First-principles data

SbP₈ (P1̄, triclinic); r2SCAN+rVV10; volume: 22 Å³ per atom
Ag₃Au₅In (C2/m, monoclinic); r2SCAN; density: 14.73 g/cm³; energy above competing phases: 46 meV/atom; cohesive energy: 3.20 eV/atom; states at Fermi level: 0.26 per eV per atom
β-Ag₂Te, element: Ag, temperature: 600, vacancies: 0; PET-MAD corrected by r2SCAN+rVV10, by classical dynamics; log tracer diffusion coefficient of Ag (or its upper limit) at 600 K in the perfect crystal: -4.72 log₁₀ of cm²/s; activation energy of Ag's diffusion in the perfect crystal, in dynamics under a potential corrected by DFT: 0.12 eV
NaSr₄SnSe₃S (Pmmn, orthorhombic); HSE06; computed least direct gap: 1.42 eV; computed band gap with spin-orbit coupling: 1.03 eV
InRh₁₂Sb₁₀Se₁₃ (P3, trigonal), (202̄1) facet; r2SCAN+rVV10; surface energy: 1.3 J/m²
BiIF₂ (P3̄m1, trigonal); r2SCAN+rVV10; density: 6.80 g/cm³; energy above competing phases: 135 meV/atom; cohesive energy: 3.26 eV/atom
PbIn₁₅Se₈S₁₆ (Pm, monoclinic), (100) facet; r2SCAN; surface energy: 0.4 J/m²
TaGeSi (P6₁22, hexagonal); r2SCAN; computed band gap: 0.0 eV [measured: TaGeSi (phase not stated): band gap = 0 eV (metallic, no gap)]
YBi₃O₆ (R3̄, rhombohedral), Pb_Bi; the study of a defect (r2SCAN, against HSE06's band edges); defect's formation energy in mid-gap, under the growth that favours it: -0.10 eV
YCuSn (F4̄3m, cubic); r2SCAN; density: 6.71 g/cm³; cohesive energy: 4.43 eV/atom; states at Fermi level: 0.128 per eV per atom
LiNbF₆ (P3̄1c, trigonal); G0W0@r2SCAN; computed band gap by G0W0: 9.97 eV
ZnBe4Te5 (R3m), interstitial H; the study of a defect (r2SCAN, against HSE06's band edges); defect's formation energy in mid-gap, under the growth that favours it: 1.34 eV